Calculated properties

crystal, space group, case, theory, remark, result
Cl-terminated Si₀.₅Ge₀.₅(100)-(2×1) (one Cl per dimer atom), -, "reaction Cl* + Si2H6 → SiH3* + SiH3Cl, 1.22 nm² slab cell, gas phase at 10 Pa", transition-state theory on HSE06-D3(BJ)//r2SCAN+rVV10, "r2SCAN+rVV10 missed its lab check on sticking probabilities; a lower, reacted state exists; one random arrangement of the alloy; with estimated vibrations", "log10 of the net rate per site in s⁻¹ at 150 °C, ignoring competing reactions -18.0; log10 of the net rate per site in s⁻¹ at 250 °C, ignoring competing reactions -14.5; log10 of the net rate per site in s⁻¹ at 350 °C, ignoring competing reactions -12.0; log10 of the net rate per site in s⁻¹ at 450 °C, ignoring competing reactions -10.3"
pristine Al(111), -, "O atom (bonded to C) of intact adsorbed CO, adsorbate coverage of 0.91 per nm²", r2SCAN ΔSCF on r2SCAN+rVV10 geometries, not checked against measurements, "O 1s core-level shift (CLS) from O bound to C in gas-phase CO after conversion to the vacuum scale by adding the adsorbate-free surface's work function -5.87 eV; initial-state O 1s chemical shift referenced to C-bonded O in the free CO molecule, after adding the surface's pre-adsorption work function -0.23 eV; O 1s core-level shift minus its initial-state part, both relative to O bonded to C in gas-phase CO and with the adsorbate-free surface work function added -5.64 eV"
alpha-quartz silicon dioxide, "P3₂21, trigonal", "H-B pair (Hᵢ–B_Si), charge -1, spin 1/2, about C1 symmetry, nucleus: O with 1 B at 1.47 Å and 1 Si at 1.58 Å, 2.35 Å from the atom with the most spin", DFT-HSE06, this charge is never the stable one, ¹⁷O A-tensor eigenvalue of smallest magnitude -0.20 MHz; intermediate-magnitude principal value of the ¹⁷O hyperfine tensor -0.39 MHz; oxygen-17 hyperfine interaction tensor eigenvalue farthest from zero -19.0 MHz; core correction A1c to the ¹⁷O Fermi-contact hyperfine coupling 4.77 MHz
elementary step cyclo[CCHCH(O)CHCH]* + O* -> cyclo[CCCH(O)CHCH]* + OH* on the Mo(321) surface, -, -, RPBE//rev-vdW-DF2, -, E_act vs. separately adsorbed reactants 1.46 eV
Si₃H₈_ads → SiH₃SiH₂SiH₂_ads + H_ads on silicon-terminated CoSi₂(111), -, -, RPBE//rev-vdW-DF2, the saddle is mainly another motion than the bond's breaking, apparent activation energy relative to the gas-phase reactant 0.66 eV
C₆H₅NO₂(aq), -, "singlet, protonated at ring N; ligand, in any protonation state: picolinate", ωB97M-V/SMD//B3LYP-D4 with no outer waters, -, IAO-derived charge q on the most negatively charged ligating atom -0.73 e; intrinsic atomic orbital (IAO) charge of the most positive hydrogen 0.381 e
pristine Rh(111), -, "surface Rh atom (bonded to 9 Rh, and to C of the adsorbate; 0.1 Å above the adsorbate-free surface's top heavy atom; one of 2 alike) beside reacted thiophene (rearranged), adsorbate coverage of 1.01 per nm²", r2SCAN on r2SCAN+rVV10 geometries, other products may be lower, "Bader effective charge of rhodium in the ground state 0.08 e; net Bader charge of the core-ionized rhodium atom, core-hole charge included -0.05 e; spread of initial-state Rh 3d5/2 binding-energy shifts over like sites (maximum minus minimum) 0.12 eV"
amorphous InGaZnO4 of low density (5.24 g/cm³), -, "H atom (neighbours Zn at 1.57 Å (which has 2 O), In at 2.08 Å (4 O); nearest O at 2.75 and 2.81 Å) at an O vacancy holding one H (charge 0; as H on metal; the missing O was bonded to 1 In and 2 Zn; nearest metals Zn at 1.8 Å, In at 1.9 Å, Zn at 2.1 Å, Zn at 2.5 Å and Zn at 3.2 Å)", LAK on r2SCAN geometries, a learned potential made the glass; this form is never the stable one in HSE06, spin-up minus spin-down s-electron count in the atomic PAW sphere 0.001 electrons
amorphous Ta₂O₅ film surface with an areal OH density of 4.7/nm², -, "reaction MoCl5 → MoCl4* + Cl* at a full inhibitor layer of aniline (bound by aniline + OH* → C6H6N* + H2O; 3.9 per nm²), less one molecule per cell,, simulation cell cross-section 1.27 nm²", optB88-vdW//r2SCAN+rVV10, "not checked against measurements; a product has no bond to the surface, and might desorb; one patch of a glass that a learned potential made; the slab has a lower form", ΔE_rxn (separated reactants → adsorbed products) -0.96 eV
dissociative attachment process e + ZrOCl₂ → Cl⁻ + ZrOCl in the gas phase, -, -, B2GP-PLYP-D3(BJ)//ωB97X-D3(BJ), not checked against measurements, thermochemical onset at 0 K 1.56 eV
amorphous Ga2O3, -, "Ga atom (neighbours O at 1.88, 1.90, 1.92 and 2.29 Å; nearest metal Ga at 2.63 Å; 2.8 Å from the defect) with the most spin in its sphere at an O vacancy holding one H (charge 0; as H on metal; the missing O was bonded to 3 Ga; nearest metals Ga at 1.7 Å, Ga at 1.9 Å, Ga at 2.1 Å, Ga at 2.8 Å and Ga at 3.1 Å)", DFT-r2SCAN, not checked against measurements; a learned potential made the glass; this method's Ga and In couplings were 30 to 70% too small in two measured radicals; the isotropic part lacks core polarization; this form is never the stable one in HSE06, Ga-69 isotropic HFCC 2453 MHz; principal ⁶⁹Ga hyperfine coupling constant of smallest magnitude 2400 MHz; ⁶⁹Ga hyperfine principal value (intermediate in magnitude) 2405 MHz; principal ⁶⁹Ga hyperfine coupling constant of largest magnitude 2553 MHz
"Mg and Mo co-doped wurtzite GaN (12.5% and 4.17% of cation sites, respectively)", -, "fully relaxed, single Ga₄₀Mg₆Mo₂N₄₈ SQS, single domain", DFT-r2SCAN, not checked against measurements, "e33 piezoelectric coefficient 0.90 C/m²; e31 piezoelectric coefficient -0.39 C/m²; e15 piezoelectric coefficient -0.23 C/m²; e31,f -0.65 C/m²"
"Ir(111), with a quarter layer of O in fcc hollows (2×2)", -, "O atom (bonded to C, and to Ir of the surface) of intact adsorbed Mo(CO)6, coverage 0.98 per nm²", r2SCAN ΔSCF on r2SCAN+rVV10 geometries, "not checked against measurements; partly dissociated, with a bond stretched by over 18%; at best metastable, as a reacted form is lower; a bond of the surface opens", "core-level shift (CLS) of O 1s, after addition of the surface's pre-adsorption work function, with respect to O bound to C in the free hexacarbonylmolybdenum(0) molecule -2.34 eV; initial-state part of the O 1s shift (relative to O bonded to C in gaseous hexacarbonylmolybdenum, after adding the adsorbate-free surface's work function) -0.03 eV; final-state (screening) part of the O 1s shift (relative to O bonded to C in gaseous hexacarbonylmolybdenum, after adding the adsorbate-free surface's work function) -2.31 eV"
single gas-phase pair of neutral N and Cd atoms, -, "lowest-energy state found, zero impact parameter, as a function of c.m. collision energy", scalar-relativistic MP2, not checked against measurements, minimum approach distance at an energy of 1 eV 1.892 Å; minimum approach distance at an energy of 3 eV 1.599 Å; minimum approach distance at an energy of 10 eV 1.358 Å; minimum approach distance at an energy of 30 eV 1.118 Å; minimum approach distance at an energy of 100 eV 0.856 Å; minimum approach distance at an energy of 300 eV 0.645 Å
hydroxylated α-Al₂O₃(0001) (15.3 bridging OH/nm²), -, "ordered monolayer of the aminosilane C22H49NSi (O-H* + R-SiMe2(NMe2) → O-SiMe2R* + HNMe2, R = octadecyl), surface density 2.04 molecules per nm², 2 in each cell", optB88-vdW on rev-vdW-DF2 geometries, this kind of calculation missed its lab check; such changes were mostly too negative, "ΔWF upon coating (vacuum-level offset, band bending not included) 0.35 eV"
SiBr₂ adsorbed on Si-terminated t-MoSi₂(112), -, -, RPBE//rev-vdW-DF2, the same calculation in rev-vdW-DF2 missed its lab check, "adsorption energy, with more negative values meaning stronger binding -1.41 eV; energy of formation from HBr(g), SiH₄(g) and H₂(g) -1.55 eV"
NiCuSb2, P-3m1, r2SCAN structure, r2SCAN + SOC, -, average Fermi velocity 8.97 ×10⁵ m/s
gas-phase dissociation ZnEt(iPr) → ZnEt + iPr, -, -, ωB97M-V//ωB97X-D3(BJ), not checked against measurements, BDE(0 K) 2.59 eV
an adatom of Au on free-standing monolayer SnO, -, -, rev-vdW-DF2, such values missed their lab check, transition level ε(2+/+) measured from the VBM -0.91 eV; transition level ε(2+/+) measured down from the CBM 3.96 eV; ε(+2/+1) vs. vacuum -6.50 eV; transition level ε(+/0) measured from the VBM 0.84 eV; transition level ε(+/0) measured down from the CBM 2.20 eV; ε(+1/0) vs. vacuum -4.74 eV
monoclinic hafnia, "P2₁/c, monoclinic", "Sc incorporated on the Hf sublattice (Sc_Hf), charge 0, spin 1/2, about C1 symmetry, nucleus: O with 2 Hf at 2.02 to 2.10 Å and 1 Sc at 2.05 Å, 2.76 Å from the atom with the most spin", DFT-HSE06, "a lower, rearranged state exists", "isotropic part of the ¹⁷O hyperfine tensor -6.08 MHz; axial component of the ¹⁷O hyperfine tensor, (A∥ − A_iso)/2 -5.78 MHz; ¹⁷O quadrupole coupling constant 0.70 MHz; electric field gradient asymmetry parameter 0.42; net unpaired spin inside the atomic Voronoi polyhedron 0.032 electrons; site-projected net spin of s character (PAW sphere) 0.001 electrons"
a-InGaO (In:Ga = 3:1), -, "In atom (bonded to 5 O; 2.50 Å from the defect) at interstitial H (charge +1; as a hydroxyl; nearest metals In at 2.5 Å, In at 2.7 Å, In at 2.7 Å, Ga at 2.8 Å and Ga at 2.9 Å)", DFT-r2SCAN, "such values missed their lab check, which had only other elements; a learned potential made the glass; includes a lasting rearrangement of the glass", nuclear quadrupole interaction constant C_Q(¹¹⁵In) -271 MHz; quadrupolar asymmetry parameter ηQ 0.17
IrCl(CO)₂(a) → Ir(CO)₂(a) + Cl(a) on IrAl(110)-Al/Ir, -, -, RPBE//rev-vdW-DF2, -, "intrinsic activation energy of the surface step, from the adsorbed reactant 0.45 eV"
Si(100)-(2×1):H with one H per dimer atom, -, "reaction Si-H* + HfCp(NMe2)3 → Si-Hf(C5H5)(NMe2)2* + HNMe2 (HfCp(NMe2)3 = (cyclopentadienyl)tris(dimethylamido)hafnium), 1.18 nm² slab cell, gas phase at 10 Pa", transition-state theory on HSE06-D3(BJ)//r2SCAN+rVV10, r2SCAN+rVV10 missed its lab check on sticking probabilities, "log10 of the net rate per site in s⁻¹ at 150 °C, ignoring competing reactions 0.0; log10 of the net rate per site in s⁻¹ at 250 °C, ignoring competing reactions -0.5; log10 of the net rate per site in s⁻¹ at 350 °C, ignoring competing reactions -0.8; log10 of the net rate per site in s⁻¹ at 450 °C, ignoring competing reactions -0.9"
the reaction Al(C2H5)2(Cp)* → Al(C2H5)(Cp)* + C2H5* on Al/Sc-terminated Al3Sc(111), -, -, r2SCAN+rVV10//rev-vdW-DF2, the same calculation in rev-vdW-DF2 missed its lab check, "intrinsic activation energy of the surface step, from the adsorbed reactant 0.50 eV; apparent activation energy relative to the gas-phase reactant -1.18 eV"